Calculated properties

| compound | case | functional | remark | quadrupole coupling C_Q of ⁷¹Ga [MHz] |
|---|---|---|---|---|
| Ga-Zn-O in the amorphous phase (Ga:Zn at. ratio 5:1) | Ga atom (bonded to 4 O; 3.61 Å from the defect) at interstitial H (charge -1; as a hydroxyl; nearest metals Zn at 2.5 Å, Ga at 2.5 Å, Ga at 2.5 Å, Ga at 2.6 Å and Ga at 2.8 Å) | HSE06 on r2SCAN geometries | such values missed their lab check; a learned potential made the glass; metals trap two of the electrons; includes a lasting rearrangement of the glass | -10.1 |